VTaC2 (R-3m), W substituting for V, 14.3% W
functional: DFT-PBEsol
cell length a: 3.060 Å
unit-cell edge length c: 14.80 Å
⟨d⟩ from the doped site to its 6 NNs: 2.145 Å
change in cell volume per atom: 1.131 %